Y3Ag2Al in P-3m1, #164 by r²SCAN → volume 24 Å³ per atom
InAl3P3Sb in Pmm2 by HSE → longest distance from Sb to its first shell of neighbours 2.607 Å